Simulation summary

Al1 C1 Ti1 W1 (space group No. 160)
functional: optB86b-vdW
remark: doubtful: it includes the strain energy of another functional's geometry
E_f: -0.41 eV per atom

Ge1 Pb1 Sn2 (space group No. 156)
functional: GGA-PBEsol
E_f: 0.18 eV per atom

Al3 C5 Hf3 (space group No. 194)
functional: GGA-PBEsol
E_f: -0.61 eV per atom

Fe1 H2 Zr1 (space group No. 65)
functional: MACE-MPA-0 (machine-learned potential)
E_f: -0.27 eV per atom

ordered Si0.5Sn0.5 (space group No. 194)
functional: revTPSS
remark: doubtful: it includes the strain energy of another functional's geometry
E_f: 0.30 eV per atom

Sn2SSe (space group R-3m), R-3m order with 38% unlike pairs
functional: PET-OMAD-S (machine-learned potential)
E_f: -0.45 eV per atom

NaLaSeTe (space group R3m)
functional: PET-MAD-S 1.6 (machine-learned potential)
E_f: -1.86 eV per atom

Al2 In4 P3 Sb3 (space group No. 156)
functional: DFT-LDA
remark: doubtful: it includes the strain energy of another functional's geometry
E_f: -0.15 eV per atom

CuZnSe2 (space group R3m)
functional: PBE+SOC
remark: doubtful: it includes the strain energy of another functional's geometry
E_f: -0.27 eV per atom

O9 Pb3 Ti2 Zr1 (space group No. 123)
functional: r²SCAN
E_f: -2.60 eV per atom

beta-Sn3N4 (space group P63/m)
functional: PET-MAD-S 1.6 (machine-learned potential)
E_f: 0.20 eV per atom

Cu1 Li1 O2 (space group No. 166)
functional: MACE-MPA-0 (machine-learned potential)
remark: not the ground state
E_f: -1.15 eV per atom

Fe1 O6 Ru1 Sb2 (space group No. 25)
functional: AM05
remark: doubtful: it includes the strain energy of another functional's geometry
E_f: -0.90 eV per atom

Au1 Cs2 F6 Mn1 (space group No. 225)
functional: PBE+U
E_f: -2.46 eV per atom

SrGeO3 (space group R32)
functional: GGA-PBE
E_f: -1.94 eV per atom

Ba2ZrTiO6 (space group P4/mmm), started as P4/mmm
functional: MACE-MPA-0 (machine-learned potential)
E_f: -3.29 eV per atom

Fe1 Nb1 Se4 (space group No. 187)
functional: PET-OMat-S (machine-learned potential)
remark: doubtful: it includes the strain energy of another functional's geometry
E_f: -0.50 eV per atom

Cd4 S2 Se1 Te1 (space group No. 47)
functional: GGA-PBEsol
E_f: -0.39 eV per atom

SrCuP (space group P63/mmc)
functional: r²SCAN
E_f: -0.96 eV per atom

Cd1 Mg2 Se4 Zn1 (space group No. 6)
functional: GGA-PBEsol
remark: doubtful: it includes the strain energy of another functional's geometry
E_f: -0.90 eV per atom

Co1 Ni2 Ru3 Si3 (space group No. 119)
functional: AM05
remark: doubtful: it includes the strain energy of another functional's geometry
E_f: 0.03 eV per atom

Al1 In1 Mg3 O6 (space group No. 160)
functional: GGA-PBEsol
E_f: -2.35 eV per atom

ordered CoGe0.25Si0.75 (space group No. 146)
functional: GGA-PBE
E_f: -0.47 eV per atom

ordered Sn0.125Ge0.875 (space group No. 121)
functional: GGA-PBEsol
remark: doubtful: it includes the strain energy of another functional's geometry
E_f: 0.02 eV per atom

AgMg (space group R-3m)
functional: LAK
E_f: -0.03 eV per atom
expt.: AgMg (B2, Pm-3m): formation enthalpy -37.6 kJ/mol

ordered Sn0.5Ge0.5O2 (space group No. 113)
functional: r²SCAN
E_f: -1.80 eV per atom

Cl1 H1 Na6 S2 (space group No. 5)
functional: PET-OMat-S (machine-learned potential)
E_f: -0.95 eV per atom

Ca1 O2 Zn1 (space group No. 166)
functional: r²SCAN
E_f: -2.31 eV per atom

Pt3Cd3Sn2 (space group Pm)
functional: GGA-PBE
remark: doubtful: it includes the strain energy of another functional's geometry
E_f: -0.27 eV per atom

Cd6 S1 Se5 (space group No. 8)
functional: r²SCAN
E_f: -0.76 eV per atom

Ag1 Al1 S1 Se1 (space group No. 9)
functional: PET-MAD-S 1.6+D3(BJ) (machine-learned potential)
E_f: -0.84 eV per atom

S2 Sn1 Zn1 (space group No. 123)
functional: PET-OMAD-S (machine-learned potential)
E_f: -0.08 eV per atom